With r²SCAN, we obtain for the (010) face of orthorhombic Ta-W compound Ta₅W [Cmmm, orthorhombic] (13.8 Å slab) a γ_surf of 2.6 J m⁻².

With MACE-MPA-0 (machine-learned potential), we obtain for the (101̄1) face of rhombohedral Cu₂Ni₃Ge₂ (copper nickel germanide) [R3̄m, rhombohedral] (10.1 Å slab) a γ_surf of 1.5 J m⁻².

With HISS, we obtain for the (100) face of tetragonal RaFAt [P4/nmm, tetragonal] (9.6 Å slab) (remark: doubtful: it includes the strain energy of another functional's geometry) a γ_surf of 0.3 J m⁻².

With optB88-vdW, we obtain for the (100) surface of Y2Pd2Al [P4/mbm] (11.1 Å film) (remark: doubtful: it includes the strain energy of another functional's geometry) a γ_surf of 1.5 J m⁻².

With GGA-PBEsol, we obtain for the (010) face of orthorhombic Ba₄AsSe₂ [Cmcm, orthorhombic] (15.1 Å slab) a γ_surf of 0.5 J m⁻².

With vdW-DF, we obtain for the (001) surface of V [Fd-3m] (8.0 Å film) (remark: doubtful: it includes the strain energy of another functional's geometry) a γ_surf of 2.6 J m⁻². In the lab, V (bcc, Im-3m) shows a mean surface energy of 2.5 J/m².

Calculations on the (001) surface of SrRhAs [P213] (9.7 Å film) with HISS (remark: doubtful: it includes the strain energy of another functional's geometry) yield a γ_surf of 1.0 J m⁻².

Calculations on the (010) face of orthorhombic Pt-Sn compound Pt₅Sn [Cmmm, orthorhombic] (11.9 Å slab) with GGA-PBEsol yield a γ_surf of 2.1 J m⁻².